Calculated properties

We ran TPSS on Bi substituting for W in WMoS2Te2 (P3m1) (1 in 4) (remark: doubtful: it includes the strain energy of another functional's geometry) and found that its ΔE$_{sub}$ is 3.70 eV.
When Sb substituting for Te in Sn2S3Te (P3m1) (1 in 4) is calculated with optB88-vdW (remark: doubtful: it includes the strain energy of another functional's geometry), the ΔE$_{sub}$ is 0.41 eV.
When Sb substituting for Sn (4-fold site) in SnCSi (P3m1) (1 in 8) is calculated with PBE, the ΔE$_{sub}$ is 1.31 eV.
When Br substituting for Te (site 1 of 4) in BiSbSeTe2 (Cm) (1 in 12) is calculated with PBE+D3(BJ), the ΔE$_{sub}$ is -0.26 eV.
We ran PBE on Cd substituting for Hg in HgSe (P3221) (1 in 12) and found that its ΔE$_{sub}$ is -0.59 eV.
We ran r2SCAN+rVV10 on Fe substituting for Mo (next to 6 Se) in NbMoSSe3 (P3m1) (1 in 6) and found that its ΔE$_{sub}$ is 2.71 eV.
When the point defect $\mathrm{N_{C}}$ (site 2 of 3) in rhombohedral Ti$_{8}$C$_{5}$ (R$\bar{3}$m) (substituted fraction x = 1/10) is calculated with PET-MAD-S 1.6 (machine-learned potential), the ΔE$_{sub}$ is -2.26 eV.
When the point defect $\mathrm{Al_{As}}$ in ThCr2Si2-type Rh$_{2}$BaAs$_{2}$ (substituted fraction x = 1/10) is calculated with r²SCAN, the ΔE$_{sub}$ is 0.33 eV.
We ran r²SCAN on the point defect $\mathrm{Ga_{Al}}$ (site 2 of 5) in trigonal ordered W$_{0.5}$Mo$_{0.5}$Al$_{5}$ (P312) (substituted fraction x = 1/30) (remark: doubtful: it includes the strain energy of another functional's geometry) and found that its ΔE$_{sub}$ is 0.49 eV.
When the point defect $\mathrm{Pb_{Al}}$ in tetragonal ordered Mg$_{0.5}$Zn$_{0.5}$Al$_{2}$O$_{4}$ (I$\bar{4}$m2) (substituted fraction x = 1/8) is calculated with PBEsol, the ΔE$_{sub}$ is 7.93 eV.
When W substituting for Nb in Ta3NbAs3P (C2) (1 in 4) is calculated with PBE, the ΔE$_{sub}$ is 1.61 eV.
When the point defect $\mathrm{In_{Ge}}$ in rhombohedral ordered Ge$_{1.5}$Si$_{1.5}$N$_{4}$ (R3) (substituted fraction x = 1/6) is calculated with PW91 (remark: doubtful: it includes the strain energy of another functional's geometry), the ΔE$_{sub}$ is 2.40 eV.
We ran r2SCAN+SOC on the point defect $\mathrm{Au_{Ag}}$ in B11 AgZr (substituted fraction x = 1/16) (remark: doubtful: it includes the strain energy of another functional's geometry) and found that its ΔE$_{sub}$ is -1.05 eV.
When the point defect $\mathrm{Si_{N}}$ in orthorhombic AgNO$_{2}$ (silver nitrite) (Imm2) (substituted fraction x = 1/8) is calculated with LDA (remark: doubtful: it includes the strain energy of another functional's geometry), the ΔE$_{sub}$ is -2.16 eV.
We ran LDA on the point defect $\mathrm{B_{Si}}$ (site 1 of 3) in tetragonal ordered Ge$_{0.1}$Si$_{0.9}$ (I$\bar{4}$) (substituted fraction x = 1/27) (remark: doubtful: it includes the strain energy of another functional's geometry) and found that its ΔE$_{sub}$ is 0.76 eV.
When the point defect $\mathrm{Pb_{Ga}}$ (site 1 of 2) in trigonal AlGa$_{2}$As$_{3}$ (P3m1) (substituted fraction x = 1/8) is calculated with LDA (remark: doubtful: it includes the strain energy of another functional's geometry), the ΔE$_{sub}$ is 1.73 eV.
When the point defect $\mathrm{Ti_{Nb}}$ (site 2 of 3) in rhombohedral Nb$_{3}$TaC$_{3}$ (R3m) ((0001) biaxial strain ε$_{∥}$ = +1.5% (ordered-cell indexing), 1 of 12 sublattice sites) is calculated with r2SCAN+SOC (remark: doubtful: it includes the strain energy of another functional's geometry), the ΔE$_{sub}$ is -0.15 eV.
We ran PBE on In substituting for Si (site 1 of 2) in HfSnSi2O8 (I-4m2) (1 in 6) (remark: doubtful: it includes the strain energy of another functional's geometry) and found that its ΔE$_{sub}$ is 7.55 eV.
When the point defect $\mathrm{Zn_{Mg}}$ in rhombohedral MgSiN$_{2}$ (magnesium silicon nitride) (R$\bar{3}$m) (substituted fraction x = 1/7) is calculated with vdW-DF-cx (remark: doubtful: it includes the strain energy of another functional's geometry), the ΔE$_{sub}$ is 1.89 eV.
We ran WC on the point defect $\mathrm{O_{N}}$ in willemite-II silicon nitride (substituted fraction x = 1/16) (remark: doubtful: it includes the strain energy of another functional's geometry) and found that its ΔE$_{sub}$ is 0.85 eV.
When the point defect $\mathrm{W_{Nb}}$ in tetragonal Co$_{3}$Nb$_{2}$Ta (P4/mmm) (substituted fraction x = 1/8) is calculated with PBEsol, the ΔE$_{sub}$ is 0.70 eV.
When the point defect $\mathrm{Co_{Cu}}$ in cubic Ag$_{3}$CuCl$_{4}$ (P$\bar{4}$3m) (substituted fraction x = 1/4) is calculated with PBE, the ΔE$_{sub}$ is 1.21 eV.
When the point defect $\mathrm{Al_{Si}}$ in monoclinic HfMgSi$_{2}$O$_{7}$ (C2) (substituted fraction x = 1/6) is calculated with PBE, the ΔE$_{sub}$ is 2.24 eV.
When the point defect $\mathrm{Sb_{Nb}}$ (site 4 of 4) in trigonal ordered NbSe$_{1.75}$Te$_{0.25}$ (P3m1) (substituted fraction x = 1/12) is calculated with PBE (remark: doubtful: it includes the strain energy of another functional's geometry), the ΔE$_{sub}$ is 3.31 eV.